Computed values

Within r2SCAN+rVV10, VMo2Te4Se2 (P3m1) is found to have a magnetisation of 0.055 T and a spin polarisation at Fermi level of 42 %.

FeCuSb6 (C2/m) was studied in r²SCAN, where its magnetisation equals 0.033 T and its spin polarisation at Fermi level equals 18 %.

Within r2SCAN+rVV10, Cs3CeTh2Se6 (C2/m) is found to have a magnetisation of 0.049 T and a spin polarisation at Fermi level of 36 %.

Within r²SCAN, Co7Ga3 (C2/m) is found to have a magnetisation of 1.09 T and a spin polarisation at Fermi level of -32 %.

Within r²SCAN, ZrCo4Rh (F-43m) is found to have a magnetisation of 1.07 T and a spin polarisation at Fermi level of -39 %.

Within r²SCAN, Ba2CuIn3 (Cm) is found to have a magnetisation of 0.024 T and a spin polarisation at Fermi level of 3 %.

Within r²SCAN, Na2CuV2O4F6·2H2O (P21/c) is found to have a magnetisation of 0.054 T.

Within r2SCAN+rVV10, LiBaPaTe3 (P2_1/m) is found to have a magnetisation of 0.11 T and a spin polarisation at Fermi level of 32 %.

Within r²SCAN, FeCo7 (P4/mmm) is found to have a magnetisation of 2.13 T and a spin polarisation at Fermi level of -70 %.

Within r²SCAN, ZrTiNi2Ge4 (P4mm) is found to have a magnetisation of 0.11 T and a spin polarisation at Fermi level of 14 %.

Mg4VRh5 (P4/mmm) was studied in r²SCAN, where its magnetisation equals 0.040 T and its spin polarisation at Fermi level equals 22 %.

Mn2NiAl (I-4m2) was studied in r²SCAN, where its magnetisation equals 0.20 T and its spin polarisation at Fermi level equals 15 %.

Within r²SCAN, Ti2Ni9Pt (P4/mmm) is found to have a magnetisation of 0.12 T and a spin polarisation at Fermi level of -59 %.

Within r2SCAN+U, LaYNpO6 (P-31c) is found to have a magnetisation of 0.082 T.

Rb2GeVF6 (Fm-3m) was studied in r2SCAN+U, where its magnetisation equals 0.22 T.

Within r²SCAN, V5Fe6Zn (Immm) is found to have a magnetisation of 0.48 T and a spin polarisation at Fermi level of -13 %.